We ran r²SCAN+rVV10 on Gd-substituted polar orthorhombic HfO2 with Gd on 6.25% of cation sites and 1.56% of the O sites vacant to compensate it ((111) film with εxx = εyy = +3% in the film plane, one Hf30Gd2O63 SQS supercell, all polar units switched together via the tetragonal phase) (remark: not checked against measurements; the tetragonal structure is no minimum here, so the path may pass by others) and found that its switching barrier is 36.5 meV per formula unit, its energy of the reversed state relative to the start, with the dopants left in place is 17.0 meV per formula unit, its spontaneous polarization (half the charge switched along c) is 38.9 μC/cm² and its spontaneous polarization (normal to the film) is 21.9 μC/cm².

We ran r²SCAN+rVV10 on Pca2₁ ZrO2 with 6.25% La on cation sites and 3.12% H on anion sites (no applied stress, one quasirandom Zr30La2O62H2 supercell, lowest-energy route found for polarity inversion of 32 f.u., path unconstrained) (remark: not checked against measurements) and found that its switching barrier is 36.5 meV per formula unit.

We ran DFT (LDA) on cation-codoped polar orthorhombic ZrO2 containing Sr (3.12% of cation sites) and Ta (6.25% of cation sites) (stress-free, one SQS (Zr29Ta2SrO64), homogeneous switching, polar layers become spacers and spacers become polar) (remark: not checked against measurements) and found that its switching barrier is 36.5 meV per formula unit, its energy of the reversed state relative to the start, with the dopants left in place is 0.4 meV per formula unit and its spontaneous polarization (half the charge switched along c) is 56.4 μC/cm².

We ran DFT (LDA) on O-deficient orthorhombic Pca2_1 ZrO2 with uncompensated vacancies on 1.56% of the O sites ((001) film, in-plane strain 0% (biaxial), Zr32O63 cell, uniform P → −P path via the tetragonal structure) (remark: not checked against measurements) and found that its switching barrier is 42.0 meV per formula unit, its energy of the reversed state relative to the start, with the dopants left in place is 0.2 meV per formula unit and its spontaneous polarization (half the charge switched along c) is 57.6 μC/cm².

We ran DFT-PBEsol on wurtzite ZnO with Ca on 25% of the cation sites ((0001) film at -2% biaxial strain, one quasi-random Zn36Ca12O48 cell, lowest unconstrained path found for polarization reversal in 48 formula units) (remark: not checked against measurements) and found that its switching barrier is 44.5 meV per formula unit.

We ran DFT-PBEsol on polar orthorhombic (Pca21) HfO2 with Y on 12.5% of the cation sites and Mo on 6.25% of the cation sites (stress-free, one quasi-random Hf26Y4Mo2O64 cell, uniform polarization reversal with the polar and spacer layers swapping roles) (remark: not checked against measurements; another path to the same state is lower) and found that its switching barrier is 69.5 meV per formula unit.

We ran DFT (LDA) on Pca2₁ HfO2 with 6.25% Al on cation sites and 3.12% H on anion sites (no applied stress, one quasirandom Hf30Al2O62H2 supercell, lowest-energy route found for polarity inversion of 32 f.u., path unconstrained) (remark: not checked against measurements) and found that its switching barrier is 60.6 meV per formula unit.

When cation-codoped polar orthorhombic HfO2 containing La (6.25% of cation sites) and Ta (6.25% of cation sites) ((001) film under -2% biaxial strain, one quasirandom Hf28La2Ta2O64 supercell, lowest of the unconstrained polarization-reversal paths found, 32 f.u. reversed) is calculated with DFT (LDA) (remark: not checked against measurements), the switching barrier is 33.8 meV per formula unit.

We ran HSE06 on r²SCAN+rVV10 geometries on Ca-doped polar orthorhombic (Pca2_1) HfO2 with Ca on 3.12% of cation sites, compensating vacancies on 1.56% and uncompensated vacancies on 3.12% of the O sites (zero stress, single Hf31CaO61 SQS, homogeneous polarization switching via the tetragonal phase) (remark: not checked against measurements; probably an upper bound) and found that its switching barrier is 60.6 meV per formula unit.

When Sc-substituted polar orthorhombic HfO2 with Sc on 6.25% of cation sites and 1.56% of the O sites vacant to compensate it ((001) film under +3% biaxial strain, one quasirandom Hf30Sc2O63 supercell, lowest of the unconstrained polarization-reversal paths found, 32 f.u. reversed) is calculated with DFT (LDA) (remark: not checked against measurements; the path passes a structure below both polar states; its saddle is one of uniform reversal), the switching barrier is 16.6 meV per formula unit.

When polar orthorhombic (Pca21) HfO2 with La on 3.12% of the cation sites, Y on 3.12% of the cation sites and compensating vacancies on 1.56% of the O sites (stress-free, one quasi-random Hf30LaYO63 cell, lowest unconstrained path found for polarization reversal in 32 formula units) is calculated with DFT-r2SCAN (remark: not checked against measurements), the switching barrier is 52.7 meV per formula unit.

When polar orthorhombic (Pca21) ZrO2 with Y on 6.25% of the cation sites and W on 3.12% of the cation sites (stress-free, one quasi-random Zr29Y2WO64 cell, uniform polarization reversal with oxygen crossing the cation planes, through Pbcm) is calculated with DFT-PBEsol (remark: not checked against measurements), the switching barrier is 133.9 meV per formula unit, the energy of the reversed state relative to the start, with the dopants left in place is 0.5 meV per formula unit and the spontaneous polarization (half the charge switched along c) is 66.7 μC/cm².

When cation-codoped polar orthorhombic ZrO2 containing Ge (3.12% of cation sites) and Ti (3.12% of cation sites) (no applied stress, one quasirandom Zr30GeTiO64 supercell, lowest-energy route found for polarity inversion of 32 f.u., path unconstrained) is calculated with DFT-r2SCAN (remark: not checked against measurements), the switching barrier is 10.3 meV per formula unit.

When calcium- and hafnium-codoped wurtzite AlN, with 16.7% and 16.7% of cation sites occupied, respectively ((0001) film under +2% biaxial strain, one quasirandom Al32Ca8Hf8N48 supercell, lowest of the unconstrained polarization-reversal paths found, 48 f.u. reversed) is calculated with HSE06 on r²SCAN+rVV10 geometries (remark: not checked against measurements), the switching barrier is 39.6 meV per formula unit.

We ran r²SCAN+rVV10 on C-doped Pca2₁ Hf0.5Zr0.5O2 with C substituting on 1.56% of the anion sublattice and compensating O vacancies on 1.56% of O sites (zero stress, single Hf16Zr16CO62 SQS, homogeneous polarization switching via the tetragonal phase) (remark: not checked against measurements) and found that its switching barrier is 34.8 meV per formula unit, its energy of the reversed state relative to the start, with the dopants left in place is -0.4 meV per formula unit and its spontaneous polarization (half the charge switched along c) is 47.0 μC/cm².

When HfO2 (orthorhombic, Pca21, polar) with 3.12% of the anions replaced by S (Pbcm-mediated uniform switching, O displaced through the metal planes, Hf32O62S2 supercell, no external stress) is calculated with DFT-PBEsol (remark: not checked against measurements), the switching barrier is 121.4 meV per formula unit, the energy of the reversed state relative to the start, with the dopants left in place is 0.1 meV per formula unit and the spontaneous polarization (half the charge switched along c) is 61.0 μC/cm².

When polar orthorhombic (Pca21) HfO2 with Gd on 12.5% of the cation sites and compensating vacancies on 3.12% of the O sites ((111) film at 0% biaxial strain, one quasi-random Hf28Gd4O62 cell, uniform polarization reversal with the polar and spacer layers swapping roles) is calculated with HSE06 on r²SCAN+rVV10 geometries (remark: not checked against measurements), the switching barrier is 49.8 meV per formula unit.

When cation-codoped polar orthorhombic HfO2 containing Ba (6.25% of cation sites) and Ta (12.5% of cation sites) (0 GPa, one Hf26Ta4Ba2O64 quasirandom supercell, spatially uniform +P to −P switching, cross-plane oxygen motion through Pbcm) is calculated with HSE06 on r²SCAN+rVV10 geometries (remark: not checked against measurements), the switching barrier is 120.4 meV per formula unit.

We ran DFT-PBEsol on polar orthorhombic (Pca21) HfO2 with Sc on 6.25% of the cation sites and W on 3.12% of the cation sites (stress-free, one quasi-random Hf29Sc2WO64 cell, uniform polarization reversal with the polar and spacer layers swapping roles) (remark: not checked against measurements; another path to the same state is lower) and found that its switching barrier is 79.3 meV per formula unit.

We ran DFT (LDA) on magnesium- and silicon-codoped wurtzite Al0.67Sc0.33N, with 4.17% and 4.17% of cation sites occupied, respectively (zero stress, single Al28Sc16Si2Mg2N48 SQS, homogeneous polarization switching via the nonpolar h-BN-like phase) (remark: not checked against measurements) and found that its switching barrier is 48.0 meV per formula unit, its energy of the reversed state relative to the start, with the dopants left in place is 3.9 meV per formula unit and its spontaneous polarization (half the charge switched along c) is 110.2 μC/cm².

When calcium- and germanium-codoped wurtzite GaN, with 4.17% and 4.17% of cation sites occupied, respectively (zero stress, single Ga44Ca2Ge2N48 SQS, homogeneous polarization switching via the nonpolar h-BN-like phase) is calculated with DFT (LDA) (remark: not checked against measurements), the switching barrier is 454.0 meV per formula unit, the energy of the reversed state relative to the start, with the dopants left in place is 1.7 meV per formula unit and the spontaneous polarization (half the charge switched along c) is 134.6 μC/cm².

When polar orthorhombic (Pca21) HfO2 with La on 3.12% of the cation sites and H on 1.56% of the anion sites (stress-free, one quasi-random Hf31LaO63H cell, uniform polarization reversal with oxygen crossing the cation planes, through Pbcm) is calculated with DFT-PBEsol (remark: not checked against measurements), the switching barrier is 166.3 meV per formula unit, the energy of the reversed state relative to the start, with the dopants left in place is -0.1 meV per formula unit and the spontaneous polarization (half the charge switched along c) is 67.2 μC/cm².

We ran HSE06 on r²SCAN+rVV10 geometries on Pca2₁ HfO2 with 6.25% Gd on cation sites and 3.12% F on anion sites (zero stress, single Hf30Gd2O62F2 SQS, homogeneous polarization switching via the tetragonal phase) (remark: not checked against measurements; the tetragonal structure is distorted) and found that its switching barrier is 68.6 meV per formula unit.

When polar orthorhombic (Pca21) HfO2 with Na on 6.25% of the cation sites and compensating vacancies on 4.69% of the O sites (stress-free, one quasi-random Hf30Na2O61 cell, uniform polarization reversal through the tetragonal structure) is calculated with DFT-r2SCAN (remark: not checked against measurements; the tetragonal structure is distorted), the switching barrier is 14.2 meV per formula unit, the energy of the reversed state relative to the start, with the dopants left in place is 4.6 meV per formula unit and the spontaneous polarization (half the charge switched along c) is 33.5 μC/cm².

When wurtzite Zn0.67Mg0.33O doped with Hf (4.17% of cation sites), charge-compensated by cation vacancies (4.17% of cation sites) (no applied stress, one quasirandom Zn28Mg16Hf2O48 supercell, lowest-energy route found for polarity inversion of 48 f.u., path unconstrained) is calculated with r²SCAN+rVV10 (remark: not checked against measurements), the switching barrier is 13.1 meV per formula unit.

When Sc-substituted polar orthorhombic Hf0.5Zr0.5O2 with Sc on 12.5% of cation sites and 3.12% of the O sites vacant to compensate it ((001) epitaxial film, biaxial strain of -2%, alloy modelled by one Hf14Zr14Sc4O62 SQS, spatially uniform switching where the spacer layers turn polar and the polar layers turn into spacers) is calculated with DFT-r2SCAN (remark: not checked against measurements; the polar phase is strongly distorted), the switching barrier is 43.7 meV per formula unit, the energy of the reversed state relative to the start, with the dopants left in place is 37.7 meV per formula unit and the spontaneous polarization (half the charge switched along c) is 41.7 μC/cm².

When La-substituted polar orthorhombic HfO2 with La on 6.25% of cation sites and 1.56% of the O sites vacant to compensate it ((111) epitaxial film, biaxial strain of -3%, alloy modelled by one Hf30La2O63 SQS, spatially uniform switching by oxygen transit through the metal planes, via Pbcm) is calculated with r²SCAN+rVV10 (remark: not checked against measurements), the switching barrier is 126.5 meV per formula unit, the energy of the reversed state relative to the start, with the dopants left in place is 14.5 meV per formula unit, the spontaneous polarization (half the charge switched along c) is 63.0 μC/cm² and the spontaneous polarization (normal to the film) is 38.1 μC/cm².

When zinc- and zirconium-codoped wurtzite AlN, with 16.7% and 16.7% of cation sites occupied, respectively (Al32Zn8Zr8N48 SQS (one configuration), (0001) film strained biaxially by -2%, homogeneous +P to -P or reverse switching through the layered hexagonal structure) is calculated with HSE06 on r²SCAN+rVV10 geometries (remark: not checked against measurements), the switching barrier is 441.6 meV per formula unit.

When polar orthorhombic (Pca21) Hf0.5Zr0.5O2 ((101) film at -2% biaxial strain, one quasi-random Hf16Zr16O64 cell, uniform polarization reversal with oxygen crossing the cation planes, through Pbcm) is calculated with HSE06 on r²SCAN+rVV10 geometries (remark: not checked against measurements), the switching barrier is 157.1 meV per formula unit.

When indium- and lanthanum-codoped wurtzite AlN, with 4.17% and 4.17% of cation sites occupied, respectively (no applied stress, one quasirandom Al44In2La2N48 supercell, lowest-energy route found for polarity inversion of 48 f.u., path unconstrained) is calculated with r²SCAN+rVV10 (remark: not checked against measurements), the switching barrier is 80.1 meV per formula unit.

When wurtzite GaN with Zn on 16.7% of the cation sites and Si on 16.7% of the cation sites ((0001) film at -2% biaxial strain, one quasi-random Ga32Zn8Si8N48 cell, lowest unconstrained path found for polarization reversal in 48 formula units) is calculated with DFT (LDA) (remark: not checked against measurements), the switching barrier is 121.7 meV per formula unit.

We ran HSE06 on r²SCAN+rVV10 geometries on La-substituted polar orthorhombic ZrO2 with La on 6.25% of cation sites and 1.56% of the O sites vacant to compensate it ((001) film under -3% biaxial strain, one quasirandom Zr30La2O63 supercell, lowest of the unconstrained polarization-reversal paths found, 32 f.u. reversed) (remark: not checked against measurements; the path passes a structure below both polar states) and found that its switching barrier is 27.1 meV per formula unit.